Calculated properties

[mBJ] NaAl2S3I [Cm, monoclinic], on the lattice of AgAl2S3I (remark: doubtful): hole conductivity effective mass (directional harmonic mean) = 0.876 m_0
[DFT-LDA] pyrite-type SiN2, +1.2% biaxial strain in the (001) plane (remark: doubtful): hole conductivity effective mass (directional harmonic mean) = 0.711 m_0
[HSE06 hybrid DFT] perovskite KTO, +2% biaxial strain in the (110) plane (remark: doubtful): hole conductivity effective mass (directional harmonic mean) = 1.426 m_0
[rVV10] C10H8I2N2Pt [C2/c, monoclinic], at 1 GPa (remark: doubtful): hole conductivity effective mass (directional harmonic mean) = 2.327 m_0
[DFT (PBEsol)] KGdTe2 [R-3m, rhombohedral], +1.5% uniaxial strain along [1-100] (remark: doubtful: the result may have an error that comes from the set-up or the analysis): hole conductivity effective mass (directional harmonic mean) = 0.295 m_0
[DFT (PBEsol)] Sr6TeS4Se [C2/m, monoclinic], at 1.5 GPa: hole conductivity effective mass (directional harmonic mean) = 0.471 m_0
[r2SCAN meta-GGA] Ca5S4Se [C2/m, monoclinic], +0.75% shear strain between [001] and [010]: hole conductivity effective mass (directional harmonic mean) = 0.561 m_0, E_strained − E_unstrained = 0.198 meV per atom, shear stress τ = 0.360 GPa
[rVV10] C5H13Cl3N2Zn [P21], at 6 GPa (remark: doubtful): hole conductivity effective mass (directional harmonic mean) = 2.694 m_0
[mBJ] AuAl3In2Se8 [P-4, tetragonal]: hole conductivity effective mass (directional harmonic mean) = 1.174 m_0, median optical excitation energy = 5.872 eV
[mTASK] Zn2OCl2 [Fddd, orthorhombic], +1.5% uniaxial strain along [001]: hole conductivity effective mass (directional harmonic mean) = 1.119 m_0
[LAK] ScInSi2O7 [Imma], -3% biaxial strain in the (001) plane (remark: doubtful): hole conductivity effective mass (directional harmonic mean) = 1.489 m_0
[r2SCAN meta-GGA] C6H2Cl2O4 [P21/c], at 3 GPa: hole conductivity effective mass (directional harmonic mean) = 2.314 m_0
[DFT (PBEsol)] AlGaO3 [C2/c, monoclinic], -1.6% biaxial strain in the (001) plane: hole conductivity effective mass (directional harmonic mean) = 1.955 m_0, E_strained − E_unstrained = 5.750 meV per atom, half-trace of the in-plane stress tensor (compression negative) = -5.642 GPa
[SCAN+rVV10] C3H12GaN [R3m, rhombohedral]: hole conductivity effective mass (directional harmonic mean) = 1.889 m_0
[r2SCAN+D3(BJ)] YBrClI [P-1, triclinic], -0.5% uniaxial strain along [010] (remark: doubtful): hole conductivity effective mass (directional harmonic mean) = 3.809 m_0
[HSE06 hybrid DFT] HfO2 [Pmn21], +3.38% shear strain between [100] and [010] (remark: doubtful): hole conductivity effective mass (directional harmonic mean) = 2.975 m_0
[r2SCAN meta-GGA] Mg3STe2 [Imm2, orthorhombic]: hole conductivity effective mass (directional harmonic mean) = 0.703 m_0, modulus of rigidity (Hill average) = 16.05 GPa, VRH-averaged elastic modulus E = 42.91 GPa, ν_VRH = 0.337, longitudinal wave speed cL in a polycrystal = 4.396 km s⁻¹
[DFT (PBEsol)] WO3 [P-421m], +1.5% biaxial strain in the (110) plane, other dimensions held (remark: doubtful): hole conductivity effective mass (directional harmonic mean) = 1.712 m_0
[MN15-L] ScHSSe [Cmc21], +3% biaxial strain in the (010) plane: hole conductivity effective mass (directional harmonic mean) = 0.735 m_0, median optical excitation energy = 5.774 eV
[HSE06+D3] C10H10F6BrN2P [C2/m] (remark: doubtful): hole conductivity effective mass (directional harmonic mean) = 2.913 m_0
[r2SCAN+D3(BJ)] sulphur dioxide [Aea2, orthorhombic], +2% uniaxial strain along [010]: hole conductivity effective mass (directional harmonic mean) = 1.894 m_0, E_strained − E_unstrained = 0.029 meV per atom, uniaxial stress σ (positive in tension) = 0.358 GPa
[HSE06+D3(BJ)] C12H10CuN12 [P-1, triclinic], -1.5% biaxial strain in the (001) plane: hole conductivity effective mass (directional harmonic mean) = 3.108 m_0, highest spin magnetic moment among all atomic sites = 0.747 μ_B
[r2SCAN meta-GGA] Ba2CdN2 [I4/mmm, tetragonal], +1% uniaxial strain along [110], other dimensions held: hole conductivity effective mass (directional harmonic mean) = 0.725 m_0, E_strained − E_unstrained = 0.484 meV per atom, uniaxial stress σ (positive in tension) = 0.847 GPa
[r2SCAN meta-GGA] Li2ZnGeS4 [I-42m, tetragonal] (remark: doubtful): hole conductivity effective mass (directional harmonic mean) = 1.379 m_0
[r2SCAN meta-GGA] SrNiYTaO6 [F-43m, cubic] (remark: doubtful): hole conductivity effective mass (directional harmonic mean) = 0.735 m_0
[DFT-LDA] GeSiO3 [P2/c]: hole conductivity effective mass (directional harmonic mean) = 3.262 m_0
[rVV10] C6H21AlN3P [Cc, monoclinic] (remark: doubtful): hole conductivity effective mass (directional harmonic mean) = 5.405 m_0
[r2SCAN meta-GGA] Cs2NaCoC6N6 [Fm-3m], +2.4% biaxial strain in the (001) plane (remark: doubtful): hole conductivity effective mass (directional harmonic mean) = 4.866 m_0
[DFT (PBEsol)] NaPbSeF [P4/nmm] (remark: doubtful): hole conductivity effective mass (directional harmonic mean) = 0.951 m_0
[DFT (PBEsol)] CZGS [Ama2, orthorhombic]: hole conductivity effective mass (directional harmonic mean) = 0.266 m_0, total energy with respect to the I-4-ordered phase = 7.530 meV per atom
[r2SCAN meta-GGA] brannerite-type ZnV2O6 [C2/m], -1% uniaxial strain along [001]: hole conductivity effective mass (directional harmonic mean) = 1.251 m_0, E_strained − E_unstrained = 0.515 meV per atom, uniaxial stress σ (positive in tension) = -1.160 GPa
[rev-vdW-DF2] Ga5Al3Te3Se5 [P3m1, trigonal]: hole conductivity effective mass (directional harmonic mean) = 0.296 m_0